## amorphous InGaZnO4 of low density (5.24 g/cm³), O vacancy holding one H (charge 0; as H on metal; the missing O was bonded to 1 In and 2 Zn; nearest metals Zn at 1.6 Å, Zn at 2.0 Å, In at 2.1 Å, Zn at 3.8 Å and In at 4.0 Å)
r2SCAN meta-GGA results
remark: not checked against measurements; a learned potential made the glass; it may ionize in a larger cell; this form is never the stable one in HSE06
standard deviation σ of the entire In, Ga and H hyperfine pattern in ESR: 672.6 mT
square root of the second central moment of the full EPR spectrum due to In, Ga and H hyperfine interactions without the nucleus contributing most: 36.3 mT
normalized participation ratio of the spin density (~170-atom cell): 0.034

## reaction [Mn(CH₂N₅)(H₂O)₅]⁺(aq) ⇌ [Mn(CH₂N₅)(OH)(H₂O)₄](aq) + H⁺(aq), ligand, in any protonation state: 5-aminotetrazolate
ωB97M-V/SMD//B3LYP-D4 with no outer waters and a literature proton hydration energy results
remark: this method missed its lab check; the method's mean absolute error on like measurements is 4.1 log units
acid dissociation constant (pKa) at 25 °C: 11.7
Δ_rG° at 25 °C: 66.6 kJ mol⁻¹

## additional gallium atom in the amorphous Ti₄₇N₃₃O₂₀ matrix, starting positions at the largest voids, after relaxation, mean over sites
r2SCAN meta-GGA results
remark: this method missed its lab check; a learned potential made the glass; the glass settled further at some sites; some hops end in hardly any well; single hops understate the barrier to diffusion
minimum single-hop barrier: 1.03 eV
E_sol at the saddle point of the easiest hop, referenced to bulk Ga: 2.53 eV

## product complex (PC) for the ligand exchange TaH₂(CH₃O)₃(g) + AlH₃(g) → TaH₃(CH₃O)₂(g) + AlH₂(CH₃O)(g), total electron spin 0
ωB97M-V//ωB97X-D3(BJ) results
remark: not checked against measurements
ΔH(298 K) relative to separated reactants: -177.5 kJ mol⁻¹

## titanium diboride (P6/mmm), structure type AlB₂, shear plane (0001), shear direction [2-1-10], other σ_ij = 0
r2SCAN meta-GGA results
small-strain shear modulus: 266 GPa

## SnF₄(001), reaction Sn* + 4 F* + CO(g) → Sn vacancy + SnF4(CO)(g) at a top Sn atom (originally bonded to 6 F), 1.65 nm² supercell
HSE06-D3(BJ)//r2SCAN+rVV10 results
remark: not checked against measurements
energy of the overall reaction per atom removed: 3.76 eV

## Ir (Fm-3m), (110) surface, 16.3 Å slab, with a stepped cut in a cell of 2.72 × 7.69 Å
r2SCAN meta-GGA results
remark: r2SCAN probably overstates the clean faces' magnetism
E_vac − E_F: 5.17 eV
experiment: Ir (phase not stated): work function 5.42 eV ((110) face, recommended literature value)

## monoclinic hafnium dioxide, tin-on-hafnium substitution next to a titanium-on-hafnium substitution, charge -1, spin 1/2, about C1 symmetry, nucleus: O with 3 Hf at 2.11 to 2.22 Å and 1 Ti at 2.19 Å, 2.19 Å from the atom with the most spin
r2SCAN on HSE06 geometries results
∫(ρ↑ − ρ↓) dV over the atom's Voronoi cell: 0.015 electrons